DFT results

ωB97M-V/C-PCM//B3LYP-D4 with no outer waters run on binding of neutral C₅H₂F₆O₂ to [Ti(OH)₄(H₂O)₂] in water yielding [Ti(C₅HF₆O₂)(OH)₃(H₂O)] and 2 H₂O, ligand, in any protonation state: hexafluoroacetylacetonate (remark: not checked against measurements, and ωB97M-V/SMD's mean absolute error on binding constants is 8.1 log units) finished: decimal logarithm of the equilibrium constant K at 25 °C = 11.3
rev-vdW-DF2//r2SCAN+rVV10 run on clean Ru(0001), aniline adsorbed, 1.01 nm² cell (remark: this method missed its lab check on desorption) finished: non-dissociative adsorption energy (negative if bound) = -3.03 eV
HSE06 run on indium gallium zinc oxide (space group R3m), ordered model, (1 Zn + 3 In)-coordinated O site finished: d(O–Zn) to the closest Zn atom = 1.98 Å, O–Zn stretching force constant for the nearest Zn atom = 5.2 eV/Å², nearest-neighbor O–In distance (3 In atoms) = 2.19 Å, O–In bond-stretching stiffness for each of the 3 In atoms closest to O = 4.2 eV/Å²
r2SCAN-D4/SMD//B3LYP-D4 run on aqueous cleavage of the Si-O bond of Si(OH)2-O in the ring Si(OH)2O(SiH2O)2 (a cluster model of strained SiO2) by water, 3 further explicit waters, in pure water, associative path (remark: this method missed its lab check) finished: activation free energy at 25 °C (largest rise from the reactants or any earlier minimum) = 68.4 kJ/mol, log10 of the Eyring rate constant per bond (s⁻¹) in pure water at 25 °C = 0.8
r2SCAN+rVV10 run on a-SiO₂ with a surface OH coverage of 4.1 per nm², bis(ethylbenzene)molybdenum adsorbed on a full inhibitor layer of (dimethylamino)trimethylsilane (bound by SiMe3(NMe2) + H* → SiC3H9* + C2H7N; 2.8 per nm²), 1.45 nm² cell (remark: not checked against measurements; one patch of a glass that a learned potential made; the slab has a lower form) finished: non-dissociative adsorption energy (negative if bound) = -0.72 eV
RPBE//rev-vdW-DF2 run on scission of a ring bond in cyclo[CCH(O)CHCHCHCH]*, yielding CHCHCHCHCCHO*, on Ir(211) (remark: not checked against measurements) finished: reaction energy at infinite separation of the adsorbed species = -1.36 eV
optB88-vdW//rev-vdW-DF2 run on MoOI₄(a) → MoOI₃(a) + I(a) on the Mo(321) facet (remark: this method puts whole depositions too far uphill; a pose with a barely broken bond is lower) finished: reaction energy at infinite separation of the adsorbed species = -1.53 eV
HSE06 on r2SCAN geometries run on Ge (Fd-3m) with Si on 3.12% of the Ge sites (1.4×10²¹ cm⁻³), periodic array of neutral dopants, at the undoped r2SCAN lattice, no spin-orbit coupling, conduction band edge taken at L (remark: this method missed its lab check; the band edge that is followed isn't the host's outermost in this method) finished: computed doped-minus-undoped band gap difference using the host-like band edges = 0.027 eV
transition-state theory on rev-vdW-DF2//r2SCAN+rVV10 run on H/Si(111), reaction SiHCl3(g) + H* → SiHCl2* + HCl(g) (exchange with a surface group; the two bonds swap partners) at a surface Si atom, 1.15 nm² cell (remark: not checked against measurements) finished: log10(r/s⁻¹) per free site from the gas at 1 Torr and 400 °C = -11.7, log10(r/s⁻¹) per free site from the gas at 1 Torr and 600 °C = -8.5, log10(r/s⁻¹) per free site from the gas at 1 Torr and 800 °C = -6.5, log10(r/s⁻¹) per free site from the gas at 1 Torr and 1000 °C = -5.1, log10 k for the surface reaction of the adsorbed reactant (k in s⁻¹, 400 °C) = -2.5, log10 k for the surface reaction of the adsorbed reactant (k in s⁻¹, 600 °C) = 0.9
r2SCAN+rVV10 run on Ti-substituted Pca2₁ Hf₀.₅Zr₀.₅O₂, 12.5% of cation sites, (001) film at 0% biaxial strain, one quasi-random Hf14Zr14Ti4O64 cell finished: theoretical density = 7.863 g cm⁻³, effective phonon frequency of the polar modes = 287 cm-1
rev-vdW-DF2 run on Pt_W defect 1.2 Å beneath the Si-terminated surface of tetragonal WSi₂(112) finished: z(Pt) − z(top atoms of clean surface) = -1.39 Å, off-center displacement of Pt = 0.20 Å, shortest Pt–Si distance = 2.51 Å, net Bader charge of Pt = -1.28 e, maximal displacement magnitude among host atoms = 0.29 Å
r2SCAN-D4//ωB97X-D3(BJ) run on gaseous RhFCl, name: chlorofluororhodium (remark: the doublet is spin-contaminated, so the true gap may differ much) finished: E_elec(S = 1/2) − E_elec(S = 3/2) = 0.21 eV